Calculated properties

| formula | symmetry | system | functional | remark | enthalpy of formation [eV/atom] |
|---|---|---|---|---|---|
| SrLaAgSe3 | P21/m | - | PBEsol | - | -1.54 |
| La2Ta4Si3GeC2 | I4mm, tetragonal | - | PET-MAD-S 1.6 (machine-learned potential) | - | -0.70 |
| In2Ga2S3Se3 | R3, rhombohedral | - | PET-MAD-S 1.6+D3(BJ) (machine-learned potential) | - | -0.65 |
| La2Zn2CdGa2 | C2/m, monoclinic | - | HSE06 | - | -0.53 |
| Ba2MgGa7 | P-4m2, tetragonal | - | PBEsol | - | -0.46 |
| Ta4V4FeCo3 | P422, tetragonal | - | r2SCAN+rVV10 | - | -0.02 |
| VSn | P6/mmm, hexagonal | - | r2SCAN | - | -0.07 |
| TiCo4Ge6 | I-42m, tetragonal | - | PBEsol | - | -0.31 |
| InGa3Al8As12 | Cm, monoclinic | - | PBEsol | - | -0.38 |
| Pb2CdSe3 | P-3m1 | - | r2SCAN | - | -0.66 |
| Sc2Ti2Ni7Pd5 | I-42m | - | r2SCAN | - | -0.53 |
| Pb2CGe | R3m, rhombohedral | - | LDA | doubtful: it includes the strain energy of another functional's geometry | 1.04 |
| La2AgCu | P4/mmm, tetragonal | - | PET-OMAD-S (machine-learned potential) | - | -0.28 |
| Sb2SSeTe | C2/m | sheet, 1 layer | rVV10 | - | -0.19 |
| K2MgZrSe3S | Pm, monoclinic | - | LDA | doubtful: it includes the strain energy of another functional's geometry | -1.42 |
| CrMo2CN2 | P-6m2 | - | r2SCAN+rVV10 | - | -0.43 |
| HgB2C8N8 | P-3m1 | sheet, 1 layer | rVV10 | - | 0.32 |
| Co3Cu4Ni | Pm, monoclinic | - | SevenNet-l3i5 (machine-learned potential) | - | 0.07 |
| Cd8Se3STe4 | Pm, monoclinic | - | PBEsol | - | -0.45 |
| WMo2Ru3 | P-6m2 | - | PET-OMat-S (machine-learned potential) | - | 0.09 |
| VPd2Au2 | I4/mmm, tetragonal | - | r2SCAN | - | -0.16 |
| NaLiMn2Cl6 | R3, rhombohedral | - | r2SCAN+rVV10 | - | -1.86 |
| Rb2KAs | P63/mmc, hexagonal | - | r2SCAN+SOC | doubtful: it includes the strain energy of another functional's geometry | -0.44 |
| Zr2CuAg3Si4 | C222 | - | r2SCAN | - | -0.23 |
| Ga4Al2PBi3Sb2 | P1, triclinic | - | r2SCAN | - | -0.12 |
| HfGa2-type TiAl2 | - | - | r2SCAN | - | -0.48 |
| CoPt3Ni2 | Cmmm, orthorhombic | - | PBEsol | - | -0.09 |
| Y3Ge2Si2 | C2/m | - | r2SCAN+SOC | doubtful: it includes the strain energy of another functional's geometry | -0.83 |
| Co3Ge4 | C2/m, monoclinic | - | SevenNet-0 (machine-learned potential) | - | -0.26 |
| ZnSb2 | P43212, tetragonal | - | PET-OMat-S+D3(BJ) (machine-learned potential) | - | 0.09 |
| Sr2Sn3O8 | C2/m | - | LDA | doubtful: it includes the strain energy of another functional's geometry | -2.45 |
| Au3Sn2Bi | P21/m, monoclinic | - | HSE06 | doubtful: it includes the strain energy of another functional's geometry | -0.03 |